Relaxed structures from a DFT study of an ordered alloy with Zn on 1 of 16 Cu sites in Cu (Fm-3m); neutral Cu15Zn cell of symmetry Im-3m, in tension along [110]

They can include metastable forms, forms that only their symmetry keeps from distorting, and reference structures, such as a clean host or a free molecule. Many lattices were held, and may come from another functional.

The crystal with its guest (Cu15Zn), relaxed in r2SCAN with the lattice free:
{"group": "Im-3m", "cell": {"a": 7.171}, "sites": [["Cu", "6b", 0, 0, 0.5], ["Cu", "24h", 0, 0.251, 0.251], ["Zn", "2a", 0, 0, 0]]}

The crystal with its guest (Cu15Zn), relaxed in r2SCAN with its tensile strain held at 1% and its other strains free:
{"group": "Fmmm", "cell": {"a": 7.113, "b": 10.158, "c": 10.243}, "sites": [["Cu", "4b", 0, 0, 0.5], ["Cu", "8c", 0, 0.25, 0.25], ["Cu", "8h", 0, 0.2491, 0.5], ["Cu", "8i", 0, 0, 0.251], ["Cu", "32p", 0.2489, 0.1255, 0.3744], ["Zn", "4a", 0, 0, 0]]}

The crystal with its guest (Cu15Zn), relaxed in r2SCAN with its tensile strain held at 2.5% and its other strains free:
{"group": "Fmmm", "cell": {"a": 7.02, "b": 10.183, "c": 10.396}, "sites": [["Cu", "4b", 0, 0, 0.5], ["Cu", "8c", 0, 0.25, 0.25], ["Cu", "8h", 0, 0.2492, 0.5], ["Cu", "8i", 0, 0, 0.2509], ["Cu", "32p", 0.2489, 0.1255, 0.3744], ["Zn", "4a", 0, 0, 0]]}

The crystal with its guest (Cu15Zn), relaxed in r2SCAN with its tensile strain held at 5% and its other strains free:
{"group": "Fmmm", "cell": {"a": 6.852, "b": 10.235, "c": 10.649}, "sites": [["Cu", "4b", 0, 0, 0.5], ["Cu", "8c", 0, 0.25, 0.25], ["Cu", "8h", 0, 0.2494, 0.5], ["Cu", "8i", 0, 0, 0.2505], ["Cu", "32p", 0.2486, 0.1256, 0.3743], ["Zn", "4a", 0, 0, 0]]}

The crystal with its guest (Cu15Zn), relaxed in r2SCAN with its tensile strain held at 6.25% and its other strains free:
{"group": "Fmmm", "cell": {"a": 6.76, "b": 10.27, "c": 10.776}, "sites": [["Cu", "4b", 0, 0, 0.5], ["Cu", "8c", 0, 0.25, 0.25], ["Cu", "8h", 0, 0.2495, 0.5], ["Cu", "8i", 0, 0, 0.2503], ["Cu", "32p", 0.2485, 0.1256, 0.3742], ["Zn", "4a", 0, 0, 0]]}

The crystal with its guest (Cu15Zn), relaxed in r2SCAN with its tensile strain held at 10% and its other strains free:
{"group": "Fmmm", "cell": {"a": 6.431, "b": 10.431, "c": 11.156}, "sites": [["Cu", "4b", 0, 0, 0.5], ["Cu", "8c", 0, 0.25, 0.25], ["Cu", "8h", 0, 0.25, 0], ["Cu", "8i", 0, 0, 0.2497], ["Cu", "32p", 0.2479, 0.1256, 0.3741], ["Zn", "4a", 0, 0, 0]]}

The crystal with its guest (Cu15Zn), relaxed in r2SCAN with its tensile strain held at 8.75% and its other strains free:
{"group": "Fmmm", "cell": {"a": 6.557, "b": 10.357, "c": 11.029}, "sites": [["Cu", "4b", 0, 0, 0.5], ["Cu", "8c", 0, 0.25, 0.25], ["Cu", "8h", 0, 0.2498, 0.5], ["Cu", "8i", 0, 0, 0.2499], ["Cu", "32p", 0.2481, 0.1256, 0.3741], ["Zn", "4a", 0, 0, 0]]}

The crystal with its guest (Cu15Zn), relaxed in r2SCAN with its tensile strain held at 8.12% and its other strains free:
{"group": "Fmmm", "cell": {"a": 6.609, "b": 10.332, "c": 10.966}, "sites": [["Cu", "4b", 0, 0, 0.5], ["Cu", "8c", 0, 0.25, 0.25], ["Cu", "8h", 0, 0.2498, 0.5], ["Cu", "8i", 0, 0, 0.25], ["Cu", "32p", 0.2482, 0.1256, 0.3742], ["Zn", "4a", 0, 0, 0]]}

The crystal with its guest (Cu15Zn), relaxed in r2SCAN with its tensile strain held at 7.5% and its other strains free:
{"group": "Fmmm", "cell": {"a": 6.659, "b": 10.312, "c": 10.903}, "sites": [["Cu", "4b", 0, 0, 0.5], ["Cu", "8c", 0, 0.25, 0.25], ["Cu", "8h", 0, 0.2497, 0.5], ["Cu", "8i", 0, 0, 0.2501], ["Cu", "32p", 0.2483, 0.1256, 0.3742], ["Zn", "4a", 0, 0, 0]]}

The crystal with its guest (Cu15Zn), relaxed in PBEsol with the lattice free:
{"group": "Im-3m", "cell": {"a": 7.15}, "sites": [["Cu", "6b", 0, 0, 0.5], ["Cu", "24h", 0, 0.251, 0.251], ["Zn", "2a", 0, 0, 0]]}

The crystal with its guest (Cu15Zn), relaxed in PBEsol with its tensile strain held at 1% and its other strains free:
{"group": "Fmmm", "cell": {"a": 7.094, "b": 10.124, "c": 10.212}, "sites": [["Cu", "4b", 0, 0, 0.5], ["Cu", "8c", 0, 0.25, 0.25], ["Cu", "8h", 0, 0.2491, 0.5], ["Cu", "8i", 0, 0, 0.251], ["Cu", "32p", 0.249, 0.1255, 0.3745], ["Zn", "4a", 0, 0, 0]]}

The crystal with its guest (Cu15Zn), relaxed in PBEsol with its tensile strain held at 2.5% and its other strains free:
{"group": "Fmmm", "cell": {"a": 7.003, "b": 10.146, "c": 10.364}, "sites": [["Cu", "4b", 0, 0, 0.5], ["Cu", "8c", 0, 0.25, 0.25], ["Cu", "8h", 0, 0.2492, 0.5], ["Cu", "8i", 0, 0, 0.2509], ["Cu", "32p", 0.2489, 0.1255, 0.3744], ["Zn", "4a", 0, 0, 0]]}

The crystal with its guest (Cu15Zn), relaxed in PBEsol with its tensile strain held at 5% and its other strains free:
{"group": "Fmmm", "cell": {"a": 6.839, "b": 10.194, "c": 10.617}, "sites": [["Cu", "4b", 0, 0, 0.5], ["Cu", "8c", 0, 0.25, 0.25], ["Cu", "8h", 0, 0.2494, 0.5], ["Cu", "8i", 0, 0, 0.2506], ["Cu", "32p", 0.2487, 0.1255, 0.3743], ["Zn", "4a", 0, 0, 0]]}

The crystal with its guest (Cu15Zn), relaxed in PBEsol with its tensile strain held at 6.25% and its other strains free:
{"group": "Fmmm", "cell": {"a": 6.752, "b": 10.223, "c": 10.743}, "sites": [["Cu", "4b", 0, 0, 0.5], ["Cu", "8c", 0, 0.25, 0.25], ["Cu", "8h", 0, 0.2495, 0.5], ["Cu", "8i", 0, 0, 0.2504], ["Cu", "32p", 0.2486, 0.1255, 0.3742], ["Zn", "4a", 0, 0, 0]]}

The crystal with its guest (Cu15Zn), relaxed in PBEsol with its tensile strain held at 10% and its other strains free:
{"group": "Fmmm", "cell": {"a": 6.446, "b": 10.351, "c": 11.122}, "sites": [["Cu", "4b", 0, 0, 0.5], ["Cu", "8c", 0, 0.25, 0.25], ["Cu", "8h", 0, 0.2499, 0.5], ["Cu", "8i", 0, 0, 0.2499], ["Cu", "32p", 0.2481, 0.1256, 0.3742], ["Zn", "4a", 0, 0, 0]]}

The crystal with its guest (Cu15Zn), relaxed in PBEsol with its tensile strain held at 8.75% and its other strains free:
{"group": "Fmmm", "cell": {"a": 6.561, "b": 10.297, "c": 10.996}, "sites": [["Cu", "4b", 0, 0, 0.5], ["Cu", "8c", 0, 0.25, 0.25], ["Cu", "8h", 0, 0.2497, 0.5], ["Cu", "8i", 0, 0, 0.25], ["Cu", "32p", 0.2483, 0.1256, 0.3742], ["Zn", "4a", 0, 0, 0]]}

The crystal with its guest (Cu15Zn), relaxed in PBEsol with its tensile strain held at 7.5% and its other strains free:
{"group": "Fmmm", "cell": {"a": 6.66, "b": 10.258, "c": 10.869}, "sites": [["Cu", "4b", 0, 0, 0.5], ["Cu", "8c", 0, 0.25, 0.25], ["Cu", "8h", 0, 0.2496, 0.5], ["Cu", "8i", 0, 0, 0.2503], ["Cu", "32p", 0.2485, 0.1255, 0.3742], ["Zn", "4a", 0, 0, 0]]}

The crystal with its guest (Cu15Zn), relaxed in RPBE with the lattice free:
{"group": "Im-3m", "cell": {"a": 7.373}, "sites": [["Cu", "6b", 0, 0, 0.5], ["Cu", "24h", 0, 0.251, 0.251], ["Zn", "2a", 0, 0, 0]]}

The crystal with its guest (Cu15Zn), relaxed in RPBE with its tensile strain held at 1% and its other strains free:
{"group": "Fmmm", "cell": {"a": 7.313, "b": 10.437, "c": 10.531}, "sites": [["Cu", "4b", 0, 0, 0.5], ["Cu", "8c", 0, 0.25, 0.25], ["Cu", "8h", 0, 0.249, 0.5], ["Cu", "8i", 0, 0, 0.251], ["Cu", "32p", 0.2489, 0.1255, 0.3744], ["Zn", "4a", 0, 0, 0]]}

The crystal with its guest (Cu15Zn), relaxed in RPBE with its tensile strain held at 2.5% and its other strains free:
{"group": "Fmmm", "cell": {"a": 7.224, "b": 10.459, "c": 10.687}, "sites": [["Cu", "4b", 0, 0, 0.5], ["Cu", "8c", 0, 0.25, 0.25], ["Cu", "8h", 0, 0.2491, 0.5], ["Cu", "8i", 0, 0, 0.251], ["Cu", "32p", 0.2489, 0.1255, 0.3744], ["Zn", "4a", 0, 0, 0]]}

The crystal with its guest (Cu15Zn), relaxed in RPBE with its tensile strain held at 5% and its other strains free:
{"group": "Fmmm", "cell": {"a": 7.066, "b": 10.498, "c": 10.948}, "sites": [["Cu", "4b", 0, 0, 0.5], ["Cu", "8c", 0, 0.25, 0.25], ["Cu", "8h", 0, 0.2493, 0.5], ["Cu", "8i", 0, 0, 0.2507], ["Cu", "32p", 0.2487, 0.1255, 0.3742], ["Zn", "4a", 0, 0, 0]]}

The crystal with its guest (Cu15Zn), relaxed in RPBE with its tensile strain held at 10% and its other strains free:
{"group": "Fmmm", "cell": {"a": 6.669, "b": 10.652, "c": 11.469}, "sites": [["Cu", "4b", 0, 0, 0.5], ["Cu", "8c", 0, 0.25, 0.25], ["Cu", "8h", 0, 0.2499, 0.5], ["Cu", "8i", 0, 0, 0.2498], ["Cu", "32p", 0.248, 0.1256, 0.374], ["Zn", "4a", 0, 0, 0]]}

The crystal with its guest (Cu15Zn), relaxed in RPBE with its tensile strain held at 6.25% and its other strains free:
{"group": "Fmmm", "cell": {"a": 6.979, "b": 10.534, "c": 11.078}, "sites": [["Cu", "4b", 0, 0, 0.5], ["Cu", "8c", 0, 0.25, 0.25], ["Cu", "8h", 0, 0.2495, 0.5], ["Cu", "8i", 0, 0, 0.2505], ["Cu", "32p", 0.2485, 0.1256, 0.3742], ["Zn", "4a", 0, 0, 0]]}

The crystal with its guest (Cu15Zn), relaxed in RPBE with its tensile strain held at 8.75% and its other strains free:
{"group": "Fmmm", "cell": {"a": 6.777, "b": 10.603, "c": 11.339}, "sites": [["Cu", "4b", 0, 0, 0.5], ["Cu", "8c", 0, 0.25, 0.25], ["Cu", "8h", 0, 0.2497, 0.5], ["Cu", "8i", 0, 0, 0.2501], ["Cu", "32p", 0.2482, 0.1256, 0.3741], ["Zn", "4a", 0, 0, 0]]}

The crystal with its guest (Cu15Zn), relaxed in RPBE with its tensile strain held at 7.5% and its other strains free:
{"group": "Fmmm", "cell": {"a": 6.877, "b": 10.565, "c": 11.208}, "sites": [["Cu", "4b", 0, 0, 0.5], ["Cu", "8c", 0, 0.25, 0.25], ["Cu", "8h", 0, 0.2496, 0.5], ["Cu", "8i", 0, 0, 0.2503], ["Cu", "32p", 0.2483, 0.1256, 0.3741], ["Zn", "4a", 0, 0, 0]]}
